Calculations on ZrSeTe in P3m1 (+1.2% equibiaxial strain in (0001)) with optB88-vdW yield a density of states N(E) averaged over approximately E<sub>F</sub> ± 0.2 eV of 0.201 states/eV per atom. With optB86b-vdW, we obtain for Ru<sub>3</sub>Pt<sub>2</sub>Ni in C2/m a density of states N(E) averaged over approximately E<sub>F</sub> ± 0.2 eV of 1.246 states/eV per atom.